Computed values

LAK gives In2Al2PAs3 (Cmmm) (at 8 GPa) a density of states within about 0.2 eV of the Fermi energy of 0.406 states/eV per atom. PBEsol+SOC predicts that Sc₃CoIn₂ (P4/mmm) has a density of states within about 0.2 eV of the Fermi energy of 0.577 states/eV per atom, a largest atomic spin magnetic moment of 0.666 μ_B and a largest absolute orbital contribution to an atom's magnetic moment of 0.033 μ_B. r2SCAN+D3(BJ) gives WHfS₄ (P6̄m2) a density of states within about 0.2 eV of the Fermi energy of 0.201 states/eV per atom. r2SCAN meta-GGA gives LaTiAl2O6 (P-3m1) a density of states within about 0.2 eV of the Fermi energy of 0.342 states/eV per atom, a DOS spin polarization near EF of 99.96 % and a largest atomic spin magnetic moment of 0.905 μ_B. AM05 gives Si₂Ge₃C (Cm) a density of states within about 0.2 eV of the Fermi energy of 0.077 states/eV per atom. MVS gives PdIn (Pm3̄m) a density of states within about 0.2 eV of the Fermi energy of 0.303 states/eV per atom and an average Fermi velocity of 11.35 10⁵ m/s. HSE06 hybrid DFT gives Y₂Au₂In (P4/mbm) a density of states within about 0.2 eV of the Fermi energy of 0.509 states/eV per atom. r2SCAN meta-GGA predicts that Sc₃Mn₂Pd (P4/mmm) (constrained to the Ti₃Mn₂Pd lattice) has a density of states within about 0.2 eV of the Fermi energy of 0.838 states/eV per atom, a DOS spin polarization near EF of -69.67 % and a largest atomic spin magnetic moment of 1.731 μ_B.